Simulation summary

MoSi2 (I4/mmm), free-standing 1.81 nm thick (110) film, 8 atomic layers, with 5.6 O atoms/nm² adsorbed in an ordered layer on the top face, 300 K, current along [1-1-1] by PBEsol on rescaled r2SCAN geometries (remark: not checked against measurements) => ballistic-limit G/W 5.93 G₀/nm, ballistic conductance per unit cross-sectional area 0.254 ×10¹⁵ S/m², ballistic conductance per unit area relative to bulk 1.63, σ/σ_bulk (same constant τ) 0.913, fraction of the adsorbate-free film's ballistic conductance along the same lattice direction 0.812